Compound & Case & Method & Remark & Net s spin on the atom (in its PAW sphere) [electrons] & Net p spin on the atom (in its PAW sphere) [electrons] & Net d spin on the atom (in its PAW sphere) [electrons] \\
\hline
amorphous phase of InGaZnO$_4$ (270 K/ps quench) & In atom (neighbours O at 2.06, 2.08, 2.12, 2.22, 2.41 and 2.44 Å; nearest metal Zn at 2.99 Å; 5.47 Å from the defect) at an O vacancy holding one H (charge 0; as H on metal; the missing O was bonded to 1 In, 1 Ga and 1 Zn; nearest metals Ga at 1.3 Å, Zn at 2.2 Å, In at 2.3 Å, In at 3.1 Å and Ga at 3.5 Å) & LAK on r2SCAN geometries & a learned potential made the glass; it may ionize in a larger cell; this form is never the stable one in HSE06 & 0.002 & 0.000 & 0.000 \\